Calculated properties

Q: What does HSE give for BaCu2SnS4 in P3121?
A: The κL along a at 300 K (HSE06, BTE) is 1.57 W m-1 K-1, the HSE06-BTE κl ∥ b at 300 K is 1.57 W m-1 K-1, the lattice thermal conductivity along the c axis at 300 K (BTE, HSE06) is 1.49 W m-1 K-1, the MFP below which phonons contribute 50% of κ_lat at 300 K (HSE06, BTE) is 51.6 nm, the directionally averaged lattice thermal conductivity κL of the isotopically pure crystal at 300 K from the HSE06 phonon BTE is 1.55 W m-1 K-1 and the τ_4ph⁻¹/τ_tot⁻¹ for heat-carrying phonons at T = 300 K (HSE06, Boltzmann equation) is 9.0 %.

Task: estimate the HSE result for As4Ga4SZn in R3m.
Answer: κL along a at 300 K (HSE06, BTE) 22.11 W m-1 K-1, HSE06-BTE κl ∥ b at 300 K 22.11 W m-1 K-1, lattice thermal conductivity along the c axis at 300 K (BTE, HSE06) 16.81 W m-1 K-1, MFP below which phonons contribute 50% of κ_lat at 300 K (HSE06, BTE) 223.8 nm, directionally averaged lattice thermal conductivity κL of the isotopically pure crystal at 300 K from the HSE06 phonon BTE 20.71 W m-1 K-1 and τ_4ph⁻¹/τ_tot⁻¹ for heat-carrying phonons at T = 300 K (HSE06, Boltzmann equation) 8.9 %

Task: estimate the HSE result for monoclinic MoO6Y2.
Answer: κL along a at 300 K (HSE06, BTE) 2.56 W m-1 K-1, HSE06-BTE κl ∥ b at 300 K 2.34 W m-1 K-1, lattice thermal conductivity along the c axis at 300 K (BTE, HSE06) 3.11 W m-1 K-1, MFP below which phonons contribute 50% of κ_lat at 300 K (HSE06, BTE) 16.3 nm, directionally averaged lattice thermal conductivity κL of the isotopically pure crystal at 300 K from the HSE06 phonon BTE 2.71 W m-1 K-1 and τ_4ph⁻¹/τ_tot⁻¹ for heat-carrying phonons at T = 300 K (HSE06, Boltzmann equation) 5.9 %

Task: estimate the HSE result for BeLi2S4Si in I-4.
Answer: κL along a at 300 K (HSE06, BTE) 15.53 W m-1 K-1, HSE06-BTE κl ∥ b at 300 K 15.53 W m-1 K-1, lattice thermal conductivity along the c axis at 300 K (BTE, HSE06) 16.81 W m-1 K-1, MFP below which phonons contribute 50% of κ_lat at 300 K (HSE06, BTE) 87.3 nm, directionally averaged lattice thermal conductivity κL of the isotopically pure crystal at 300 K from the HSE06 phonon BTE 16.21 W m-1 K-1 and τ_4ph⁻¹/τ_tot⁻¹ for heat-carrying phonons at T = 300 K (HSE06, Boltzmann equation) 7.9 %

Task: estimate the HSE result for SrLu2O4 (strontium lutetium oxide) in Pnma.
Answer: κL along a at 300 K (HSE06, BTE) 3.58 W m-1 K-1, HSE06-BTE κl ∥ b at 300 K 9.13 W m-1 K-1, lattice thermal conductivity along the c axis at 300 K (BTE, HSE06) 3.36 W m-1 K-1, MFP below which phonons contribute 50% of κ_lat at 300 K (HSE06, BTE) 28.8 nm, directionally averaged lattice thermal conductivity κL of the isotopically pure crystal at 300 K from the HSE06 phonon BTE 5.37 W m-1 K-1 and τ_4ph⁻¹/τ_tot⁻¹ for heat-carrying phonons at T = 300 K (HSE06, Boltzmann equation) 6.7 %

Task: estimate the HSE result for ZnTiF6 (zinc hexafluorotitanate) in R-3.
Answer: κL along a at 300 K (HSE06, BTE) 1.95 W m-1 K-1, HSE06-BTE κl ∥ b at 300 K 1.95 W m-1 K-1, lattice thermal conductivity along the c axis at 300 K (BTE, HSE06) 2.21 W m-1 K-1, MFP below which phonons contribute 50% of κ_lat at 300 K (HSE06, BTE) 2.0 nm, directionally averaged lattice thermal conductivity κL of the isotopically pure crystal at 300 K from the HSE06 phonon BTE 2.04 W m-1 K-1 and τ_4ph⁻¹/τ_tot⁻¹ for heat-carrying phonons at T = 300 K (HSE06, Boltzmann equation) 30.8 %

Task: estimate the HSE result for GeN3P in P21.
Answer: κL along a at 300 K (HSE06, BTE) 56.75 W m-1 K-1, HSE06-BTE κl ∥ b at 300 K 65.77 W m-1 K-1, lattice thermal conductivity along the c axis at 300 K (BTE, HSE06) 52.85 W m-1 K-1, MFP below which phonons contribute 50% of κ_lat at 300 K (HSE06, BTE) 390.7 nm, directionally averaged lattice thermal conductivity κL of the isotopically pure crystal at 300 K from the HSE06 phonon BTE 60.87 W m-1 K-1 and τ_4ph⁻¹/τ_tot⁻¹ for heat-carrying phonons at T = 300 K (HSE06, Boltzmann equation) 3.2 %

Task: estimate the HSE result for Cu2HgSeSiTe3 in Cm.
Answer: κL along a at 300 K (HSE06, BTE) 1.65 W m-1 K-1, HSE06-BTE κl ∥ b at 300 K 1.78 W m-1 K-1, lattice thermal conductivity along the c axis at 300 K (BTE, HSE06) 1.56 W m-1 K-1, MFP below which phonons contribute 50% of κ_lat at 300 K (HSE06, BTE) 89.9 nm, directionally averaged lattice thermal conductivity κL of the isotopically pure crystal at 300 K from the HSE06 phonon BTE 1.65 W m-1 K-1 and τ_4ph⁻¹/τ_tot⁻¹ for heat-carrying phonons at T = 300 K (HSE06, Boltzmann equation) 19.3 %

Task: estimate the HSE result for α-europium(II) metaborate (remark: without scattering by spins).
Answer: κL along a at 300 K (HSE06, BTE) 1.99 W m-1 K-1, HSE06-BTE κl ∥ b at 300 K 9.13 W m-1 K-1, lattice thermal conductivity along the c axis at 300 K (BTE, HSE06) 2.00 W m-1 K-1, directionally averaged lattice thermal conductivity κL of the isotopically pure crystal at 300 K from the HSE06 phonon BTE 4.55 W m-1 K-1 and lattice contribution to the thermal conductivity at 300 K, maximum over all directions (Boltzmann transport, HSE06) 9.13 W m-1 K-1

Task: estimate the HSE result for LaWBO6 in P21.
Answer: κL along a at 300 K (HSE06, BTE) 1.73 W m-1 K-1, HSE06-BTE κl ∥ b at 300 K 4.16 W m-1 K-1, lattice thermal conductivity along the c axis at 300 K (BTE, HSE06) 1.45 W m-1 K-1, MFP below which phonons contribute 50% of κ_lat at 300 K (HSE06, BTE) 3.7 nm, directionally averaged lattice thermal conductivity κL of the isotopically pure crystal at 300 K from the HSE06 phonon BTE 2.50 W m-1 K-1 and τ_4ph⁻¹/τ_tot⁻¹ for heat-carrying phonons at T = 300 K (HSE06, Boltzmann equation) 10.1 %

Q: What does HSE give for Sr3UO6 in P21/c?
A: The κL along a at 300 K (HSE06, BTE) is 1.54 W m-1 K-1, the HSE06-BTE κl ∥ b at 300 K is 1.49 W m-1 K-1, the lattice thermal conductivity along the c axis at 300 K (BTE, HSE06) is 1.53 W m-1 K-1, the MFP below which phonons contribute 50% of κ_lat at 300 K (HSE06, BTE) is 6.9 nm, the directionally averaged lattice thermal conductivity κL of the isotopically pure crystal at 300 K from the HSE06 phonon BTE is 1.52 W m-1 K-1 and the τ_4ph⁻¹/τ_tot⁻¹ for heat-carrying phonons at T = 300 K (HSE06, Boltzmann equation) is 23.3 %.

Q: What does HSE give for zinc-blende MgSe in F-43m?
A: The κL along a at 300 K (HSE06, BTE) is 25.57 W m-1 K-1, the HSE06-BTE κl ∥ b at 300 K is 25.57 W m-1 K-1, the lattice thermal conductivity along the c axis at 300 K (BTE, HSE06) is 25.57 W m-1 K-1, the MFP below which phonons contribute 50% of κ_lat at 300 K (HSE06, BTE) is 87.2 nm, the directionally averaged lattice thermal conductivity κL of the isotopically pure crystal at 300 K from the HSE06 phonon BTE is 28.14 W m-1 K-1 and the τ_4ph⁻¹/τ_tot⁻¹ for heat-carrying phonons at T = 300 K (HSE06, Boltzmann equation) is 15.5 %.